Calculated properties

rev-vdW-DF2 gives the decomposition of surface-bound WOF to surface-bound WF and oxygen adatom on W(110) (remark: this method missed its lab check) an activation energy from the adsorbed reactant of 0.86 eV.
r2SCAN ΔSCF on r2SCAN+rVV10 geometries predicts that a Zr atom (in C6H18N3Zr; bonded to 3 N, and to 3 O of the surface) of reacted ZrCp(NMe2)3 (split into C6H18N3Zr (on Al and O) and C5H5 (on Al)) on clean (0001) face of Al2O3 in the alpha phase (coverage 0.73 × 10¹⁴ cm⁻²) (remark: not checked against measurements; other products may be lower; less sure for a transition metal in a compound) has an initial-state part of the Zr 3d5/2 shift (relative to Zr bonded to 3 N and 5 C in gaseous ZrCp(NMe2)3) of 1.93 eV.
ωB97M-V/SMD//B3LYP-D4 gives the first transition state in the aqueous cleavage of the Si-N bond of SiCl(OH)2-NHSiH3 (a cluster model of nitride with leftover Cl) by water (helped by H3PO4) (3 further explicit waters, etchant at 1 mol/L, associative path; at this point: Si-O forms) a Si-N Wiberg bond order (bond to the leaving group) of 0.74, an IAO partial charge of the central Si of 1.71 e, a charge of the departing N atom in the intrinsic atomic orbital basis of -1.17 e and a WBI(Si–O, forming) of 0.18.
ωB97M-V//ωB97X-D3(BJ) predicts that the gas-phase dissociative ionization e⁻ + InMeBr2 → InMeBr⁺ + Br + 2 e⁻ (remark: not checked against measurements) has a thermochemical onset at 0 K of 10.20 eV.
DFT-r2SCAN gives W substituting for Al at the (112)[1-10] symmetric tilt grain boundary in θ-CuAl2 (substituting on the most compressed Al site, one solute atom per 0.83 nm²) (remark: not checked against measurements) a ΔE_seg from a substitutional site in bulk CuAl2 (negative = attractive) of 0.16 eV.
DFT-r2SCAN predicts that arsenic-doped Si3Ge (P-4m2) containing 1.9×10²⁰ cm⁻³ of substitutional As_Ge (1.56% of that sublattice) (ordered alloy supercell, periodic charge-neutral doping, pristine r2SCAN lattice constants, SOC not included) (remark: the same calculation in HSE06 missed its lab check) has a computed electron-induced band gap change in the pristine host (jellium model, equal carrier density) of 0.001 eV.
r2SCAN+rVV10 on rescaled rev-vdW-DF2 geometries gives F substituting for one Si atom at a depth of 3.8 Å in Co/Si-terminated CoSi2(110) (remark: the same calculation in rev-vdW-DF2 missed its lab check on pure metals) an E_sub (F from HF(g) − ½H2(g), Si to Si(s)) of 3.12 eV.
r2SCAN+rVV10 predicts that an anatase cell of 16 TiO2 units in which neodymium replaces 2 of the titanium atoms and 1 oxygen atom is missing (lowest-energy configuration found, zero stress, space group P1, axes of the ideal anatase cell with a ≤ b) (remark: this method missed its lab check; the cell is polar, so this may be a frozen ferroelectric's response) has a soft phonon frequency for polarization along a of 264 cm-1, an ω_soft (E ∥ b) of 137 cm-1, a soft-mode frequency along the c axis of 336 cm-1, a proportion of the ionic dielectric response along a arising from the soft phonon of 0.12, a fraction of the b-axis ionic permittivity due to the soft mode of 0.14 and a soft-mode fraction of the ionic dielectric tensor component ε_ion,cc of 0.08.
transition-state theory with Eckart tunneling on r2SCAN-D4//ωB97X-D3(BJ) predicts that the gas-phase abstraction Ru(CH2CHCHCH2)(PhEt) + OH → Ru(cyclo[C(CHCH3)CHCHCHCHCH])(CH2CHCHCH2) + H2O (PhEt: ethylbenzene) (remark: not checked against measurements; in ωB97M-V at 300 °C it's limited by collisions, so only an upper bound; overstated, as the saddle lies below the reactants) has a log₁₀[k_∞(100 °C)/(cm³ molec⁻¹ s⁻¹)] of -9.3, a log₁₀[k_∞(200 °C)/(cm³ molec⁻¹ s⁻¹)] of -9.2, a log₁₀[k_∞(300 °C)/(cm³ molec⁻¹ s⁻¹)] of -9.2 and a log₁₀[k_∞(400 °C)/(cm³ molec⁻¹ s⁻¹)] of -9.1.
DFT-HSE06 predicts that B on Si's site in beta-Si3N4 (P63/m) (charge 0, spin 1/2, about Cs symmetry, nucleus: N with 3 Si at 1.74 to 1.75 Å, 2.81 Å from the atom with the most spin, mean of 2 alike) has a local p-channel spin population (PAW-sphere projection) of 0.062 electrons.
B2GP-PLYP-D3(BJ)//ωB97X-D3(BJ) predicts that electron-impact dissociative attachment of SiClBr gas forming SiCl and Br⁻ (remark: not checked against measurements) has a thermochemical onset at 0 K of 0.46 eV.
optB88-vdW//r2SCAN+rVV10 predicts that (cyclopentadienyl)tris(dimethylamido)hafnium adsorbed on a full inhibitor layer of benzotriazole (bound by benzotriazole → C6H4N3* + ½ H2; 4.7 per nm²), less one molecule per cell, on bare Cu(111) (1.48 nm² cell) (remark: not checked against measurements) has an adsorption energy for molecular (undissociated) adsorption, negative if favorable of -1.05 eV.
RPBE + Boltzmann transport with electron-phonon scattering gives L21 YAg2In (remark: the same calculation in r2SCAN missed its lab check) a resistivity due to electron-phonon scattering at 295 K of 22.5 micro-ohm cm and an electron mean free path λ at 295 K, from the ρλ product and the phonon-limited resistivity of 7.29 nm.
r2SCAN+rVV10//rev-vdW-DF2 gives the O adatom on Cp-covered Ru(0001) (1.3 Cp nm⁻²) (surface cell area 1.59 nm²) (remark: the same calculation in rev-vdW-DF2 missed its lab check on clean surfaces) a ΔE_f [H2O(g)/H2(g) reference] of -0.67 eV.
r2SCAN-D4/SMD//B3LYP-D4 with 12 explicit outer waters predicts that the aqueous equilibrium [Cr(HO2)(H2O)5]²⁺ + HO2⁻ ⇌ [Cr(HO2)2(H2O)4]⁺ + H2O (ligand, in any protonation state: peroxide) (remark: the same calculation in ωB97M-V/SMD missed its lab check; the method's mean absolute error on like measurements is 1.9 log units) has a log K for binding at 25 °C of 6.4.
DFT (LDA) gives rutile TiO2 with 4 interstitial H and 1 Ti vacancy in 8 formula units (lowest-energy config. found, stress σ = 0, s.g. P1) (remark: not checked against measurements) a computed bandgap energy of 2.2 eV.
DFT-r2SCAN gives an N dangling bond (backed by two Si) near the interface of SiO2 on Si3N4 (model 2) (0.9 Å into the amorphous Si3N4 from interface 2) (remark: one site in one model; the glass itself may hold the carrier; the same calculation in HSE06 missed its lab check) a (0/-1) charge transition level above the VBM of amorphous Si3N4 of 0.48 eV.
HSE06 on r2SCAN geometries predicts that aluminium nitride (AlN) (P63mc, No. 186) (wurtzite-type, uniaxial tension along [2-1-10] superimposed on a constant 8 GPa hydrostatic pressure, other stresses relaxed, stress and strain excluding the hydrostatic preload) (remark: on a coarse k-mesh that may miss the band edges) has a band gap at the r2SCAN maximum stress of 4.71 eV.
rev-vdW-DF2 with HSE06 band edges predicts that Cd on Ge's site in GeSi3 (P-4m2) (an ordered alloy, with the pure elements as reservoirs) (remark: not checked against measurements) has an E_form (E_F at midgap) of 2.39 eV and a favored charge state for the Fermi level at the gap center of -1 e.
HISS gives substitutional N at the O site in a-InGaZnO with In:Ga:Zn = 2:3:1 (on a fourfold-coordinated O site with Ga (1.86, 2.06 Å) and In (2.20, 2.23 Å) neighbors in the defect-free host) (remark: a learned potential made the glass; not checked against measurements, and a related check on crystals missed; a single hole may be bound too weakly; one site in one model) a donor level (+/0) below E_c of 1.55 eV, an acceptor level (0/-) below E_c of 1.74 eV, a donor level (+/0) above E_v of 2.23 eV and an acceptor level (0/-) above E_v of 2.04 eV.
DFT-PBEsol predicts that interstitial C at the coincidence interface of B20 CoSi(001) with Ru(0001) (interfacial solute density of one atom per 0.96 nm², 5:15 surface cells in coincidence at 11.6°, ruthenium layer strained by 2.5% and -1.4%) (remark: the same calculation in r2SCAN missed its lab check; an idealized interface, with no sites tried inside the Ru; the interface was relaxed in a higher electronic state; the conductor would break within itself first) has a change in ideal work of separation per segregant atom, Rice-Wang thermodynamic model, segregant on the Ru fracture surface (negative if embrittling) of -0.92 eV.
DFT-HSE06 predicts that Mn on Hf's site in monoclinic HfO2 (P21/c) (in its lowest form at each charge) (remark: the supercell may bias an open shell's anisotropy; it may have changed its form; not checked against measurements) has a thermodynamic transition level ε(-1/-2) relative to the valence band maximum under -2% biaxial strain in the (001) plane of 3.199 eV.
scalar-relativistic PBE0 gives an isolated pair of neutral Fe and Xe atoms (lowest electronic state found, relative to the separate atoms) (remark: not checked against measurements) an interaction potential at an internuclear distance of 2.2 Å of 1.680 eV, an interaction potential at an internuclear distance of 2.4 Å of 0.930 eV, an interaction potential at an internuclear distance of 2.6 Å of 0.582 eV, an interaction potential at an internuclear distance of 2.8 Å of 0.390 eV, an interaction potential at an internuclear distance of 3 Å of 0.261 eV and an interaction potential at an internuclear distance of 3.25 Å of 0.147 eV.
r2SCAN+rVV10//rev-vdW-DF2 predicts that the dissociation step *CHNH2 → *NH2 + *CH on the (321) facet of Mo (remark: not checked against measurements) has a reaction energy relative to isolated adsorbed species, without coadsorbate interactions of -1.84 eV.
HSE06 (partly with r2SCAN force constants) + T-matrix and Boltzmann transport predicts that Ga-site Fe in wurtzite gallium(III) nitride (P63mc, No. 186) (defect conc. 1E20/cm3, q = +1, 4 unpaired e⁻, directional avg., excl. free-carrier scattering) (remark: the same calculation in r2SCAN missed its lab check on dopants that give free carriers; the defect's scattering is probably a little low; leaves out scattering by the defect's spin or reorientation; from a small supercell, whose images affect the defect strongly) has a lattice thermal conductivity reduction at 300 K of 36 % and an increase in thermal resistivity at 300 K of 2.4 m K/kW.
ωB97M-V//ωB97X-D3(BJ) predicts that the gas-phase dissociative electron attachment e⁻ + Si(SiH3)Cl2 → SiCl2 + SiH3⁻ (remark: not checked against measurements) has a thermochemical onset at 0 K of -0.04 eV.
r2SCAN on r2SCAN+rVV10 geometries predicts that a C atom (bonded to 3 H and C) of gaseous trimethyl(methylcyclopentadienyl)platinum (Pt(MeCp)Me3) (isolated gas-phase molecule) has a ground-state QTAIM charge of C of 0.14 e and a Bader charge on core-ionised C, counting the hole's positive charge of -1.11 e.
r2SCAN+rVV10 predicts that 6.25% Ce-substituted polar orthorhombic ZrO2 (Pca21) with layer-by-layer dopant filling of adjacent cation planes normal to b (unclamped Zr30Ce2O64 supercell, homogeneous polarization inversion that interconverts the polar and nonpolar layers) has an average volume per cation in the transition-state structure of 34.43 Å3 and a computed bandgap energy (at the transition state) of 2.6 eV.
BEEF-vdW on rescaled rev-vdW-DF2 geometries gives one Mg atom filling a single Pt vacancy 4.0 Å beneath the Si-terminated (011) facet of PtSi (unit cell with b < a < c) (remark: the same calculation in rev-vdW-DF2 missed its lab check on pure metals) a formation energy of substitutional Mg on the Pt site (referenced to the elemental solids) of 1.57 eV.
r2SCAN + transition-state theory gives H interstitial in amorphous In-Ga-Zn-O (In:Ga:Zn = 2:2:1) (168-atom model no. 8) (remark: a learned potential made the glass; the activation energy is too high, to judge by measurements) an activation energy for defect diffusion (charge +1, 100–400 °C) of 1.25 eV and a log10 of the pre-exponential factor of the diffusion coefficient in cm²/s, q = +1, from 100 to 400 °C of -1.0.
ωB97M-V//ωB97X-D3(BJ) predicts that the gas-phase dissociation InH(OMe)2⁺ (rearranged) → InH(OMe)⁺ + OCH3 (remark: not checked against measurements) has a reaction energy for dissociation at 0 K of 1.82 eV.
rev-vdW-DF2 predicts that the band of the twist of SiH2 bonded to Cl and Sn (one mode per cell) at the reacting site after the step SiH2Cl2(g) → SiH2Cl* + Cl* (at the two atoms of one dimer (bare Si and bare Sn)) on otherwise H-covered Si(001)-2×1 (2.4 nm² cell) (remark: not checked against measurements; the product may have lower forms) has an infrared intensity per cell for polarization perpendicular to the surface of 0.3 km/mol.